Q: What does RPBE give for the Ca atom adsorbed on Ca/Si-terminated CaSi2(10-11) (R-3m phase) (most stable termination, unreconstructed) (remark: the same calculation in r2SCAN missed its lab check on pure metals' adatoms; uses lower magnetic states in which it wasn't relaxed; this ideal face wouldn't be stable in equilibrium)?
A: The barrier height for migration along the [010] direction is 0.99 eV and the activation energy for diffusion along [010] (formation + migration), stoichiometric crystal at 300 °C is 1.46 eV.

Task: estimate the PBEsol on r2SCAN geometries result for Co hopping between interstitial positions in TiTaN2 in I4_1/amd (chemically ordered alloy) (remark: not checked against measurements).
Answer: energy barrier for migration parallel to [010] 0.79 eV, barrier to long-range 3D migration 0.83 eV and highest saddle-point energy along the Co diffusion path relative to bulk Co 6.36 eV

Q: What does GGA-PBEsol give for migration of the As_N–V_N pair in cubic BN (path: the lowest for long-range travel, charge +1) (remark: not checked against measurements)?
A: The diffusion barrier is 6.87 eV, the migration volume ΔVm = ∂Em/∂P is 3.6 Å3, the dE_m/dε for in-plane biaxial strain, (001) plane (ε > 0 in tension, min. over orientations) is -368 meV/%, the biaxial strain sensitivity of the activation energy for migration, (001) plane, tension positive, signed maximum over orientations is 232 meV/%, the smallest signed change in migration barrier per unit tensile strain over all orientations, uniaxial stress along [110] is -246 meV/% and the max. dE_m/dε over orientations (uniaxial stress ∥ [110], tensile ε > 0) is 139 meV/%.

Task: estimate the r²SCAN result for Ga migration by the vacancy mechanism in NiSi in Pnma (on Si's site, paired with a vacancy of Si, axes b < a < c) (remark: not checked against measurements; an upper bound; activation energies built on it missed their lab check).
Answer: energy barrier for migration parallel to [010] 1.48 eV, upper bound on the 3D migration barrier 1.55 eV and maximum saddle-point energy of the dopant-moving jumps, with the lowest dopant–vacancy pair as zero 0.60 eV

Q: What does RPBE give for N migration by the interstitial mechanism in fcc Ir in Fm-3m (path: the lowest for long-range travel)?
A: The diffusion barrier is 2.03 eV.

Q: What does PBEsol on r2SCAN geometries give for W migration by the vacancy mechanism in Ta2N in P-31m (on Ta's site, paired with a vacancy of Ta) (remark: not checked against measurements; activation energies built on it missed their lab check)?
A: The migration energy in the (001) plane is 3.82 eV, the upper bound on the 3D migration barrier is 4.26 eV and the maximum saddle-point energy of the dopant-moving jumps, with the lowest dopant–vacancy pair as zero is 3.82 eV.

Task: estimate the HSE result for Al hopping between interstitial positions in Ge (path: the lowest for long-range travel, charge +1).
Answer: diffusion barrier 1.11 eV

Q: What does HSE give for F hopping between interstitial positions in ZnO (path: the lowest for long-range travel within one plane, charge -1) (remark: not checked against measurements)?
A: The diffusion barrier is 0.72 eV.

Q: What does r²SCAN give for Zn diffusing by the vacancy mechanism in CuAl2 in I4/mcm (substitutional on the Al site, paired with V_Al) (remark: not checked against measurements; activation energies built on it missed their lab check)?
A: The migration energy in the (110) plane is 0.70 eV, the upper bound on the 3D migration barrier is 0.92 eV and the maximum saddle-point energy of the dopant-moving jumps, with the lowest dopant–vacancy pair as zero is 0.44 eV.

Task: estimate the GGA-PBEsol result for Mg hopping between interstitial positions in GaN (path: the lowest for long-range travel, charge +2) (remark: not checked against measurements).
Answer: diffusion barrier 1.95 eV

Q: What does r²SCAN give for Co migration by the interstitial mechanism in InGaZnO4 in P2/m (with its cations ordered, path: the lowest for long-range travel along one line, charge +2) (remark: not checked against measurements)?
A: The diffusion barrier is 0.27 eV.

Q: What does r²SCAN give for nickel–silicon divacancy in NiSi2 in Fm-3m (remark: this method missed its lab check on diffusion in compounds)?
A: The diffusion barrier is 1.78 eV and the saddle-point energy relative to the unreconstructed defect is 1.78 eV.

Task: estimate the RPBE on r2SCAN geometries result for Cu hopping between interstitial positions in TiAlN2 in I4_1/amd (chemically ordered alloy) (remark: not checked against measurements).
Answer: barrier to long-range 3D migration 0.94 eV and highest saddle-point energy along the Cu diffusion path relative to bulk Cu 8.33 eV

Task: estimate the HSE06 on r2SCAN geometries result for Ru diffusing by the vacancy mechanism in Ti2AlN in P6_3/mmc (substitutional on the Al site, paired with V_Al) (remark: not checked against measurements; a hybrid on so coarse a k-mesh is unreliable in a metal; activation energies built on it missed their lab check).
Answer: migration energy in the (001) plane 0.99 eV and maximum saddle-point energy of the dopant-moving jumps, with the lowest dopant–vacancy pair as zero 0.99 eV

Task: estimate the HSE result for P hopping between interstitial positions in GaAs (path: the lowest for long-range travel, charge -1).
Answer: diffusion barrier 0.90 eV

Task: estimate the r²SCAN result for diffusion of the interstitial Cu along the Σ13 (510)[001] symmetric tilt grain boundary in rock-salt TiN (remark: not checked against measurements; a path might leave an antisite behind; may depend on the cell's width).
Answer: migration activation energy Ea,m parallel to [1-50] 6.59 eV, migration barrier along the easiest direction, referenced to bulk -0.63 eV and migration barrier in the easiest direction minus the bulk's, plus the segregation energy -8.07 eV

Q: What does HSE give for migration of the Si_Al–V_Al pair in AlN (path: the lowest for long-range travel within one plane, charge -2) (remark: not checked against measurements)?
A: The diffusion barrier is 3.39 eV.

Q: What does r²SCAN give for Cu migration by the interstitial mechanism in NbC in Fm-3m (remark: not checked against measurements)?
A: The barrier to long-range 3D migration is 2.34 eV and the highest saddle-point energy along the Cu diffusion path relative to bulk Cu is 7.71 eV.

Task: estimate the r²SCAN result for diffusion of the N vacancy along the Σ13 (31-40) twin boundary in WC-type TaN (remark: not checked against measurements).
Answer: migration activation energy Ea,m parallel to [0001] 3.38 eV, migration activation energy Ea,m parallel to [5-720] 5.08 eV, migration barrier along the easiest direction, referenced to bulk -0.94 eV and migration barrier in the easiest direction minus the bulk's, plus the segregation energy -3.51 eV

Task: estimate the GGA-PBEsol result for Ga hopping between interstitial positions in 4H-SiC (path: the lowest for long-range travel within one plane, charge +3) (remark: not checked against measurements).
Answer: diffusion barrier 1.55 eV

Task: estimate the r²SCAN result for aluminum–tungsten divacancy in Al5W in P6_322 (remark: this method missed its lab check on diffusion in compounds; a lower path may exist; uses lower magnetic states in which it wasn't relaxed).
Answer: migration barrier perpendicular to the c axis 3.89 eV, activation energy for diffusion in the basal plane (formation + migration), stoichiometric crystal at 300 °C 7.02 eV and basal-plane migration barrier relative to the lowest metastable state on the path 3.52 eV

Task: estimate the PBEsol on r2SCAN geometries result for Cu hopping between interstitial positions in W2N in I4_1/amd (remark: not checked against measurements; the host's order may not be its lowest).
Answer: migration energy in the (001) plane 2.46 eV, barrier to long-range 3D migration 2.46 eV, highest saddle-point energy along the Cu diffusion path relative to bulk Cu 6.54 eV, energy of the true interstitial relative to the lowest-energy configuration, in which it occupies a host site 0.00 eV and activation energy for migration as a true interstitial, with no stop on a host atom's site 2.46 eV

Task: estimate the RPBE result for F hopping between interstitial positions in C54 TiSi2 in Fddd (path: the lowest for long-range travel along one line) (remark: not checked against measurements).
Answer: diffusion barrier 0.24 eV

Q: What does GGA-PBEsol give for the W vacancy on Si-terminated W5Si3-type W5Si3(100) (most stable termination, unreconstructed) (remark: the same calculation in r2SCAN missed its lab check on pure metals' adatoms; may not be converged with the cell's size)?
A: The barrier height for migration along the [001] direction is 1.58 eV and the activation energy for diffusion along [001] (formation + migration), stoichiometric crystal at 300 °C is 2.24 eV.

Task: estimate the RPBE on r2SCAN geometries result for Ru hopping between interstitial positions in ZrN in Fm-3m (remark: not checked against measurements).
Answer: barrier to long-range 3D migration 0.16 eV and highest saddle-point energy along the Ru diffusion path relative to bulk Ru 8.38 eV

Task: estimate the r²SCAN result for W hopping between interstitial positions in Ti2N in P4_2/mnm (remark: not checked against measurements).
Answer: energy barrier for migration parallel to [110] 0.71 eV, barrier to long-range 3D migration 0.86 eV, highest saddle-point energy along the W diffusion path relative to bulk W 7.21 eV, energy of the true interstitial relative to the lowest-energy configuration, in which it occupies a host site 0.48 eV and activation energy for migration as a true interstitial, with no stop on a host atom's site 0.38 eV

Q: What does HSE give for Be migration by the interstitial mechanism in α-quartz SiO2 in P3221 (path: the lowest for long-range travel along one line, charge +2) (remark: not checked against measurements)?
A: The diffusion barrier is 0.55 eV, the migration volume ΔVm = ∂Em/∂P is -5.9 Å3, the rate of change of the diffusion barrier with equibiaxial tensile strain in the (001) plane is 17 meV/%, the smallest signed change in migration barrier per unit tensile strain over all orientations, uniaxial stress along [100] is 0 meV/% and the max. dE_m/dε over orientations (uniaxial stress ∥ [100], tensile ε > 0) is 13 meV/%.

Task: estimate the RPBE on r2SCAN geometries result for Ni hopping between interstitial positions in Mo2C in Pbcn (b > c > a) (remark: not checked against measurements).
Answer: migration energy in the (010) plane 1.49 eV, barrier to long-range 3D migration 1.53 eV and highest saddle-point energy along the Ni diffusion path relative to bulk Ni 4.66 eV

Q: What does RPBE give for the Al adatom on Al/Y-terminated C15 Al2Y(110) (most stable termination, unreconstructed) (remark: the same calculation in r2SCAN missed its lab check on pure metals' adatoms; a lower path may exist; uses lower magnetic states in which it wasn't relaxed; this ideal face wouldn't be stable in equilibrium)?
A: The activation energy for migration across [-110] is 1.92 eV.

Q: What does RPBE give for the Ti adatom on Si-terminated FeB-type TiSi(110) (top atoms shifted to the lowest form found in the cut's own cell) (remark: the same calculation in r2SCAN missed its lab check on pure metals' adatoms; its lowest form is Ti on Si's site plus Si adatom; a lower path may exist; uses lower magnetic states in which it wasn't relaxed; this form of the face wouldn't be stable in equilibrium)?
A: The activation energy for migration across [001] is 1.96 eV, the total activation energy of diffusion (E_form + E_mig), direction perpendicular to [001], stoichiometric crystal at 300 °C is 2.95 eV and the migration barrier across [001] relative to the lowest metastable state on the path is 1.68 eV.

Q: What does GGA-PBEsol give for Mo_Al-V_Al pair in Al8Mo3 in C2/m (unit cell angle β = 101°) (remark: the same calculation in r2SCAN missed its lab check on diffusion in compounds; a lower path may exist)?
A: The energy barrier for migration in the a direction, Em is 2.36 eV, the activation energy for diffusion along a (formation + migration), stoichiometric crystal at 300 °C is 5.01 eV, the migration energy along a, referenced to the lowest-energy metastable state on the migration path is 1.85 eV, the migration energy Em (∥ b) is 1.77 eV, the b-axis diffusion activation energy, E_f + Em, stoichiometric crystal at 300 °C is 4.43 eV and the activation energy for b-axis migration, measured from the lowest-lying metastable configuration on the path is 1.44 eV.

Q: What does RPBE on r2SCAN geometries give for Cu diffusing by the vacancy mechanism in HfC in Fm-3m (substitutional on the C site, paired with V_C) (remark: not checked against measurements; activation energies built on it missed their lab check)?
A: The barrier to long-range 3D migration is 3.22 eV and the maximum saddle-point energy of the dopant-moving jumps, with the lowest dopant–vacancy pair as zero is 1.64 eV.